{"formula": "Ni3RuB2", "sg": "C2/m", "xc": "r²SCAN", "absorptive part of the interband relative permittivity at 3 eV": 13, "absorptive part of the interband relative permittivity at 5 eV": 8.9}
{"formula": "Sc₆GeSi₂Se₃", "sg": "No. 12", "xc": "r²SCAN", "absorptive part of the interband relative permittivity at 0.5 eV": 15, "absorptive part of the interband relative permittivity at 0.75 eV": 16, "absorptive part of the interband relative permittivity at 1 eV": 15, "absorptive part of the interband relative permittivity at 1.25 eV": 18, "absorptive part of the interband relative permittivity at 1.5 eV": 18, "absorptive part of the interband relative permittivity at 2 eV": 13}
{"formula": "La-Ir-Zn compound La₂IrZn", "sg": "No. 38", "xc": "r²SCAN", "absorptive part of the interband relative permittivity at 0.5 eV": 91, "absorptive part of the interband relative permittivity at 0.75 eV": 55, "absorptive part of the interband relative permittivity at 1 eV": 33, "absorptive part of the interband relative permittivity at 1.25 eV": 19, "absorptive part of the interband relative permittivity at 1.5 eV": 17, "absorptive part of the interband relative permittivity at 2 eV": 18}
{"formula": "Sc-Ti-Pt compound Sc₄TiPt₅", "sg": "No. 123", "xc": "r²SCAN", "absorptive part of the interband relative permittivity at 3 eV": 4.0, "absorptive part of the interband relative permittivity at 5 eV": 18}